Calculated properties

1. hydroxylated monoclinic ZrO2(-111) surface (4.5 bridging OH/nm²), Si atom (in ClH2Si; bonded to 2 H and Cl, and to 2 O of the surface) of the adsorbed product of the step O-H* + SiH2Cl2 → O-SiH2Cl* + HCl, coverage 0.75 per nm²: HSE06 ΔSCF on r2SCAN+rVV10 geometries (remark: its lab check passed, but had no case like this; the product may have lower forms) EB(Si 2p3/2) (adsorbate-free surface E_vac = 0, calibrated to one experimental line) 106.25 eV
2. p(2×2) asymmetric-dimer phase of clean Si0.5Ge0.5(100), surface Si atom (bonded to Si and 2 Ge, and to F of the adsorbate; 0.5 Å below the adsorbate-free surface's top heavy atom) beside reacted F2 (split into 2 × F (on Si)), coverage 0.82 per nm²: HSE06 ΔSCF on r2SCAN+rVV10 geometries (remark: one random arrangement of the alloy; other products may be lower) EB(Si 2p3/2) (adsorbate-free surface E_vac = 0, calibrated to one experimental line) 105.37 eV, Si 2p3/2 relative binding energy (substrate line set to zero) 1.14 eV
3. clean (001)-oriented monoclinic HfO2 surface, Si atom (bonded to 4 F, and to O of the surface) of intact adsorbed SiF4, coverage 0.95 per nm²: PBEsol ΔSCF on r2SCAN+rVV10 geometries (remark: its lab check passed, but had no case like this; the surface is metastable, as it has a lower form; at best metastable, as a reacted form is lower; a bond of the surface opens) EB(Si 2p3/2) (adsorbate-free surface E_vac = 0, calibrated to one experimental line) 109.80 eV
4. Si(111), with one CH3 on each top Si atom, surface Si atom (bonded to 3 Si, and to F of the adsorbate; 2.0 Å below the adsorbate-free surface's top heavy atom) beside reacted XeF2 (split into Xe (with no bond to the surface), CH3F (with CH3 from the slab, with no bond to the surface) and F (on Si)), coverage 0.87 per nm²: r2SCAN ΔSCF on r2SCAN+rVV10 geometries (remark: its lab check passed, but had no case like this; other products may be lower) EB(Si 2p3/2) (adsorbate-free surface E_vac = 0, calibrated to one experimental line) 104.22 eV, Si 2p3/2 relative binding energy (substrate line set to zero) 1.18 eV, initial-state contribution to the Si 2p3/2 core-level shift relative to the substrate peak 0.81 eV, final-state component of the Si 2p3/2 CLS (referenced to the substrate line) 0.37 eV
5. dried amorphous SiO2 substrate with exposed, strained silicon sites and 1.4 × 10¹⁴ free OH groups per cm², surface Si atom (bonded to 4 O, and to Mo of the adsorbate; 1.4 Å below the adsorbate-free surface's top heavy atom) beside intact adsorbed Mo(C6H6)2, coverage 0.69 per nm²: PBEsol ΔSCF on r2SCAN+rVV10 geometries (remark: its lab check passed, but had no case like this; one small patch, and a learned potential made the glass; the surface is metastable, as it has a lower form) EB(Si 2p3/2) (adsorbate-free surface E_vac = 0, calibrated to one experimental line) 108.02 eV, Si 2p3/2 relative binding energy (substrate line set to zero) -0.55 eV
6. clean Al(111), Si atom (in C3H9Si; bonded to 3 C, and to Al of the surface) of the adsorbed product of the step SiHMe3 → SiMe3* + H*, coverage 0.91 per nm²: r2SCAN ΔSCF on r2SCAN+rVV10 geometries (remark: its lab check passed, but had no case like this; the product may have lower forms) EB(Si 2p3/2) (EF = 0, calibrated to one experimental line) 99.32 eV
7. (0001) surface of β-Si3N4 with NH2 and NH coverages of 6.0 and 6.0 nm⁻², Si atom (in Cl4H3N2Si2; bonded to 3 Cl and Si) of the adsorbed product of the step N-Si(SiCl3)Cl2* + N2H4 → N-Si(SiCl3)Cl(NHNH2)* + HCl (earlier: Si2Cl6 binds at N-H and loses Cl as HCl; SiCl3 = trichlorosilyl), coverage 0.67 per nm²: HSE06 ΔSCF on r2SCAN+rVV10 geometries (remark: its lab check passed, but had no case like this; the product may have lower forms) EB(Si 2p3/2) (adsorbate-free surface E_vac = 0, calibrated to one experimental line) 107.39 eV, Si 2p3/2 relative binding energy (substrate line set to zero) 2.71 eV
8. pristine GaN(10-10), Si atom (bonded to 3 H and N) of intact adsorbed SiH3(NiPr2), coverage 1.01 per nm²: r2SCAN ΔSCF on r2SCAN+rVV10 geometries (remark: its lab check passed, but had no case like this; at best metastable, as a reacted form is lower) EB(Si 2p3/2) (adsorbate-free surface E_vac = 0, calibrated to one experimental line) 106.66 eV